Simulation summary

| Formula | Space group | Case | Functional | Result |
|---|---|---|---|---|
| TaTiMn | Imma | on the lattice of TaVMn | GGA-PBEsol | mean distance to the nearest neighbour 2.546 Å; mean distance from the Ti site to its 6 nearest neighbours 2.437 Å |
| orthorhombic Ag₁₃In₃ | Amm2 | - | r²SCAN | longest distance from In to its first shell of neighbours 3.129 Å |